DFT results

Pt5Se9Te (P3m1) by MS-B86bl → density of states within about 0.4 eV of the Fermi level 0.254 states/eV per atom
Mg5Zr2Ta2 (Immm) by r2SCAN+rVV10 → density of states within about 0.4 eV of the Fermi level 0.620 states/eV per atom
monoclinic MnAu₂Ag₆(001) surface (#12), slab thickness = 6.0 Å by PBEsol+DMFT → calculated band gap 0.00 eV
tetragonal ordered CuIn₀.₅Al₀.₅Se₂(100) surface (#121), slab thickness = 8.5 Å by HSE12 → calculated smallest direct gap 1.444 eV
trigonal MnIr₃Al₂(101̄0) surface (#164), slab thickness = 11.0 Å by optB88-vdW → density of states within about 0.2 eV of the Fermi level 0.559 states/eV per atom, spin polarisation near the Fermi level 18.21 %, largest spin moment on one atom 3.349 μB
trigonal NiCu₂(101̄1) surface (#164), slab thickness = 10.2 Å by mBEEF (remark: doubtful: it includes the strain energy of another functional's geometry) → surface energy 1.56 J/m²
orthorhombic Au₄InSn₂ (#55), point defect Zn_In, on 1 of 4 sublattice sites by r2SCAN → lattice constant a 7.612 Å, lattice constant b 10.17 Å, lattice constant c 4.049 Å, mean distance from the doped site to its 6 nearest neighbours 2.653 Å, change in volume per atom -1.785 %
tetragonal Ni₅SnGe (#123), point defect As_Ge, on 1 of 4 sublattice sites by HSE06 → density of states within about 0.4 eV of the Fermi level 0.207 states/eV per atom
rhombohedral K₃TiCl₆ (#148) by PET-OMat-S (machine-learned potential) → volume 30.7 Å³ per atom
Sr2RhCoSi2 (P-4m2) by PBEsol → elastic constant C33 30.30 GPa, elastic constant C44 22.82 GPa, Poisson's ratio (Hill average) 0.189
hexagonal Mg₂RhSi(101̄0) surface (#194), slab thickness = 3.6 Å by r2SCAN → surface energy 1.47 J/m²
orthorhombic thallium(III) fluoride (TlF₃) (#62) by HSE06 → calculated band gap 3.23 eV
trigonal YAgSe₂(112̄0) surface (#164), slab thickness = 12.1 Å by HSE06 → calculated smallest direct gap 2.497 eV
tetragonal HfPt₂Au(110) surface (#123), slab thickness = 12.2 Å by r2SCAN+SOC → density of states within about 0.2 eV of the Fermi level 0.324 states/eV per atom
tetragonal SrPt₂ZnGe (#119) by HISS → calculated band gap 0.00 eV
Mg4Ag3Ga (P4/mmm) by LDA → density of states within about 0.4 eV of the Fermi level 0.305 states/eV per atom